* dissociation of adsorbed MoO2Br2 into adsorbed MoOBr2 and O on Br-precovered Mo(110) (5.3 Br atoms per nm²), simulation cell of 1.12 nm² in the surface plane: r²SCAN+rVV10//rev-vdW-DF2 (remark: the same calculation in rev-vdW-DF2 missed its lab check on clean surfaces' barriers; the saddle has no imaginary mode on a rigid slab; the layer rearranges into a higher form than its reference, and a lower one may exist) energy of the transition state relative to the gas-phase reactant -3.97 eV, energy of the transition state less that on the clean surface, both relative to the gas 1.73 eV
* the reaction Ru(CH2CHCHCH2)(PhEt)* → Ru(CH2CHCHCH2)* + PhEt* on Ru(0001) precovered with 0.6 PhEt per nm², 1.59 nm² cell, PhEt: ethylbenzene: RPBE//rev-vdW-DF2 energy of the transition state relative to the gas-phase reactant 0.51 eV
* the reaction BH2OC(CF3)(CHC(CF3)(O))* → BHOC(CF3)(CHC(CF3)(O))* + H* on Ir(111): RPBE//rev-vdW-DF2 (remark: the saddle has no imaginary mode on a rigid slab; the barrier may be too low, as DFT didn't follow the whole path; the barrier may be far too high, as the path may not begin at the reactant's lowest pose) energy of the transition state relative to the gas-phase reactant 0.66 eV